First-principles data

At the Boltzmann equation in r2SCAN+U, with Lu's mass set to 69.7 level, LuCuO2 in R-3m (temperature: 300, mass of: Lu, mass: 69.7) shows a fraction of κ_L due to wave-like tunneling at 300 K from the r2SCAN+U Boltzmann transport equation with one element's atomic mass altered of 1.00 %, a 4ph share of the total scattering rate of heat-carrying phonons at 300 K (r2SCAN+U phonon BTE, mass substitution on one element) of 13.0 %, a phonon mean free path at 50% cumulative lattice thermal conductivity at 300 K (BTE, r2SCAN+U, one element's mass changed) of 122.0 nm, an a-axis lattice thermal conductivity at 300 K (BTE, r2SCAN+U, atomic mass of one element modified) of 20.45 W/m-K, a b-axis κ_L at 300 K (r2SCAN+U, phonon BTE, one element's mass altered) of 20.45 W/m-K and a c-axis lattice thermal conductivity at 300 K from the Boltzmann transport equation in r2SCAN+U with the atomic mass of one element modified of 26.19 W/m-K. According to Boltzmann equation in r2SCAN+U, with Sc's mass set to 88.9, V2ScYO8 in I-4m2 (temperature: 300, mass of: Sc, mass: 88.9) has a fraction of κ_L due to wave-like tunneling at 300 K from the r2SCAN+U Boltzmann transport equation with one element's atomic mass altered of 24.00 %, a 4ph share of the total scattering rate of heat-carrying phonons at 300 K (r2SCAN+U phonon BTE, mass substitution on one element) of 16.0 %, a phonon mean free path at 50% cumulative lattice thermal conductivity at 300 K (BTE, r2SCAN+U, one element's mass changed) of 4.4 nm, an a-axis lattice thermal conductivity at 300 K (BTE, r2SCAN+U, atomic mass of one element modified) of 2.41 W/m-K, a b-axis κ_L at 300 K (r2SCAN+U, phonon BTE, one element's mass altered) of 2.41 W/m-K and a c-axis lattice thermal conductivity at 300 K from the Boltzmann transport equation in r2SCAN+U with the atomic mass of one element modified of 2.70 W/m-K. At the Boltzmann equation in r2SCAN+U, with Mo's mass set to 183.8 level, Mo3Zn2O8 in P63mc (temperature: 300, mass of: Mo, mass: 183.8) shows a fraction of κ_L due to wave-like tunneling at 300 K from the r2SCAN+U Boltzmann transport equation with one element's atomic mass altered of 2.76 %, a 4ph share of the total scattering rate of heat-carrying phonons at 300 K (r2SCAN+U phonon BTE, mass substitution on one element) of 4.3 %, a phonon mean free path at 50% cumulative lattice thermal conductivity at 300 K (BTE, r2SCAN+U, one element's mass changed) of 75.2 nm, an a-axis lattice thermal conductivity at 300 K (BTE, r2SCAN+U, atomic mass of one element modified) of 11.60 W/m-K, a b-axis κ_L at 300 K (r2SCAN+U, phonon BTE, one element's mass altered) of 11.60 W/m-K and a c-axis lattice thermal conductivity at 300 K from the Boltzmann transport equation in r2SCAN+U with the atomic mass of one element modified of 6.54 W/m-K.